DFT results

## a Si vacancy near the interface of pseudomorphic Si0.5Ge0.5 on Si(001), 0.7 Å into the Si from interface 1, at a site bonded to 1 Ge + 3 Si
HSE06 results
remark: one site in one model; one charge is only metastable; the defect moves or rebonds away from this site; a nearby site is lower; a lower state of another sort isn't counted; this method missed its lab check; includes rebonding
vertical level above valence band of Si0.5Ge0.5 (charge 0 to -1): 0.41 eV
vertical level above valence band of Si0.5Ge0.5 (charge -1 to 0): 0.11 eV
mass-weighted displacement ΔQ between the charge states (0/-1): 11.2 amu^½ Å